| Formula | Space group | Case | Method | Remark | Result |
|---|---|---|---|---|---|
| GeMn2 | P63/mmc | uniaxially strained by -1% along [0001] | mBEEF | - | calculated band gap E_g 0.00 eV |
| YScGaN3 | Imm2 | - | r2SCAN meta-GGA | - | CBM effective mass 0.39 mₑ |
| HfTiGe2O8 | Imm2 | -0.75% biaxial strain in the (001) plane | HSE06 hybrid DFT | - | volume 10.2 A^3/atom |
| GeSn4Te5 | I4/mmm | - | SCAN | doubtful: the gap is so narrow that the bands may be crossed or inverted | calculated minimum direct energy gap 0.074 eV |
| Al2AsGa2N3 | Cm | - | GGA-PBEsol | - | formation enthalpy -0.58 eV atom⁻¹ |
| MgO | Pm-3m | at 8 GPa | WC | - | CBM effective mass 0.29 mₑ |
| CoCu2In2PtZr2 | P-4m2 | - | MACE-MPA-0 (machine-learned potential) | - | Voigt–Reuss–Hill shear modulus 43.45 GPa; aggregate Young's modulus Y (VRH) 117.4 GPa; second-order elastic constant C11 206.2 GPa; second-order elastic constant C12 64.50 GPa; second-order elastic constant C13 120.3 GPa; second-order elastic constant C33 161.9 GPa |
| Al2GaLa2Sb | P-6m2 | - | r2SCAN meta-GGA | - | volume 25.5 A^3/atom |